Calculations on the point defect F$_{Se}$ in Ba$_{3}$P$_{2}$Se$_{8}$ in P2$_{1}$/c (4e site (0.12, 0.55, 0.15)) with r2SCAN+rVV10 with HSE06 band edges yield a zero-phonon energy for hole capture at a centre of charge -1 of 1.05 eV, a lattice reorganization energy λ (h⁺ capture, initial q = -1) of 0.68 eV, a mean phonon energy ħω for hole capture at q = -1 of 19 meV, a lower-bound estimate of the Huang–Rhys parameter S for hole trapping in charge state -1 of 35.2 and a classical barrier for nonradiative hole capture in charge state -1 of 0.05 eV.
Calculations on the point defect Vac$_{S}$ in BaSrTiS$_{4}$ in P2$_{1}$/m (2e (0.92, 0.25, 0.64), under optimal growth conditions for forming this defect) with r2SCAN+rVV10 with HSE06 band edges (remark: further charges may be stable) yield a formation energy in the +2 charge state with the Fermi level at the valence band maximum of -1.99 eV, a formation energy in the +1 charge state with the Fermi level at the valence band maximum of 0.31 eV and a formation energy in the 0 charge state with the Fermi level at the valence band maximum of 3.41 eV.